r²SCAN+rVV10 predicts that trimethylindium adsorbed on a full inhibitor layer of butanethiol (bound by BuSH + OH* → C4H9S* + H2O; 3.3 per nm²) on amorphous HfO2 with 6.7 OH per nm² (1.19 nm² cell) (remark: one patch of a glass that a learned potential made) has a shortest distance from the molecule's In to an inhibitor's S of 2.71 Å, a height of the precursor's In above the undisturbed layer's top heavy atom of -1.6 Å and a net Bader charge of the adsorbed molecule of -0.10 e.